Simulation summary

Calculations on In₃Hf₂Zn (space group #10) with DFT (r2SCAN) yield an electronic density of states near the Fermi level (within about 0.4 eV) of 0.361 states/eV per atom and a highest Gamma-point phonon wavenumber of the calculated cell of 184.6 cm⁻¹.
With LDA (VWN), we obtain for ZnTiSc₂N (space group #123) an electronic density of states near the Fermi level (within about 0.4 eV) of 0.636 states/eV per atom.
Calculations on Hf2ZrTi3N6 (space group C2/m) with MS1 yield an electronic density of states near the Fermi level (within about 0.4 eV) of 0.380 states/eV per atom.
With optB86b-vdW, we obtain for Ge₁₃C (space group #119) an electronic density of states near the Fermi level (within about 0.4 eV) of 0.095 states/eV per atom.